francium copper oxide (Fr$_{2}$Cu$_{3}$O$_{4}$) (space group R$\bar{3}$m) was studied in r²SCAN, where its crystal density equals 6.51 g cm⁻³ and its energy relative to competing phases equals 44 meV/atom.